LDA gives post-perovskite Fe₂O₃ in Cmcm, orthorhombic a density of states within about 0.2 eV of the Fermi energy of 1.224 states/eV per atom, a spin polarization near EF of -47.51 % and a highest spin moment of any atom of 3.627 μB. In experiments on Fe2O3 (hematite, R-3c), the ordered moment is 4.9 μB (for Fe, bulk).
PET-OMat-S (machine-learned potential) gives rhombohedral Cu₂Ir₃ in R3̄m, rhombohedral a bulk modulus B0 of 243 GPa.